Simulation summary

Compound  System  Functional  Remark  Closest approach of the molecule's C to any surface H atom [Å]  Ru height of the precursor above the pristine layer's top heavy atom [Å]  Bader net charge of the adsorbate [e]
methylated a-SiO2 (SiOCH model) with 2.8 Si-CH3 and 1.4 OH per nm²  tricarbonyl(trimethylenemethane)ruthenium adsorbed on a full inhibitor layer of 1,3-diisopropylimidazol-2-ylidene (bound by IiPr + H* → C9H17N2*; 0.7 per nm²), 1.45 nm² supercell  r2SCAN+rVV10  one patch of a glass that a learned potential made; the slab may have a lower form  2.65  0.6  0.00